Simulation summary

Ga substituting for Sn (site 2 of 2) in NbMoSn2S8 [Pmm2] (1 in 4) was studied in r²SCAN+rVV10, where its lattice parameter along the a axis equals 3.410 angstrom, its unit-cell edge length b equals 12.01 angstrom, its lattice parameter c equals 6.091 angstrom, its mean distance between the dopant and its 6 nearest neighbours equals 2.561 angstrom and its lattice volume change on a per-atom basis equals -2.208 %.

Within r2SCAN meta-GGA, neutral antisite Zn on the Al sublattice (Zn_Al) in Al2Zn9Sc3 [C2/m, #12] (simulation box of 28 atoms) is found to have an average nearest-neighbor outward relaxation at the defect site of -0.017 angstrom and a greatest distance moved by any host atom of 0.029 angstrom.